According to r2SCAN meta-GGA, RbRa<sub>4</sub>F<sub>10</sub> (I4/mmm, tetragonal) has a nearest neighbours (Ra–F) of 2.67 Å and a nearest neighbours (Rb–F) of 2.88 Å.
According to r2SCAN meta-GGA, Ca3IrC4 (C2/m) has a mean Bader basin volume (Ca) of 13.3 Å³, a mean Bader basin volume (Ir) of 25.2 Å³ and a mean Bader basin volume (C) of 16.0 Å³.